DFT results

According to HSE06, H at an interstitial site in amorphous In-Ga-Zn oxide (In:Ga:Zn = 4:2:3 at. ratio) (remark: a learned potential made the glass; the activation energy is too high, to judge by measurements) has a sample-to-sample σ of the long-range Em referenced to the deepest site, q = +1 of 0.19 eV.
According to HSE06, oxygen vacancy (V_O) in amorphous indium gallium oxide with In:Ga = 2:1 (remark: a learned potential made the glass; not checked against measurements) has a sample-to-sample σ of the long-range Em referenced to the deepest site, q = +2 of 0.18 eV.
At the HISS level, hydrogen interstitial defect in a-In-Ga-O, In/Ga = 1/5 (remark: a learned potential made the glass; the activation energy is too high, to judge by measurements) shows a sample-to-sample σ of the long-range Em referenced to the deepest site, q = +1 of 0.18 eV.
According to HISS, H at an interstitial site in amorphous In-Ga-Zn oxide (In:Ga:Zn = 3:2:1 at. ratio) (remark: a learned potential made the glass; the activation energy is too high, to judge by measurements) has a sample-to-sample σ of the long-range Em referenced to the deepest site, q = +1 of 0.19 eV.
At the r2SCAN level, H at an interstitial site in amorphous In-Ga-Zn oxide (In:Ga:Zn = 1:3:2 at. ratio) (remark: a learned potential made the glass; the activation energy is too high, to judge by measurements) shows a sample-to-sample σ of the long-range Em referenced to the deepest site, q = +1 of 0.20 eV.
According to HISS, vacant O site in low-density amorphous InGaZnO4 (mass density 5.53 g/cm³) (remark: a learned potential made the glass; not checked against measurements) has a sample-to-sample σ of the long-range Em referenced to the deepest site, q = +2 of 0.14 eV.
According to HISS, oxygen vacancy (V_O) in amorphous indium gallium oxide with In:Ga = 3:1 (remark: a learned potential made the glass; not checked against measurements) has a sample-to-sample σ of the long-range Em referenced to the deepest site, q = +2 of 0.33 eV.
At the HSE06 (relaxed in HSE06) level, oxygen vacancy in 3:1:1 amorphous In-Ga-Zn oxide (In:Ga:Zn cation ratio) (remark: a learned potential made the glass; not checked against measurements) shows a sample-to-sample σ of the long-range Em referenced to the deepest site, q = +2 of 0.36 eV.
According to HSE06 (relaxed in HSE06), hydrogen interstitial defect in a-In-Zn-O, In/Zn = 2/1 (remark: a learned potential made the glass; the activation energy is too high, to judge by measurements) has a sample-to-sample σ of the long-range Em referenced to the deepest site, q = +1 of 0.20 eV.
At the r2SCAN level, oxygen vacancy in 2:1:3 amorphous In-Ga-Zn oxide (In:Ga:Zn cation ratio) (remark: a learned potential made the glass; not checked against measurements) shows a sample-to-sample σ of the long-range Em referenced to the deepest site, q = +2 of 0.29 eV.
At the HSE06 (relaxed in HSE06) level, oxygen vacancy (V_O) in amorphous indium zinc oxide with In:Zn = 1:2 (remark: a learned potential made the glass; not checked against measurements) shows a sample-to-sample σ of the long-range Em referenced to the deepest site, q = +2 of 0.11 eV.
At the r2SCAN level, interstitial H in amorphous In-Ga-Zn oxide (In:Ga:Zn = 1:1:2) (remark: a learned potential made the glass; the activation energy is too high, to judge by measurements) shows a sample-to-sample σ of the long-range Em referenced to the deepest site, q = +1 of 0.14 eV.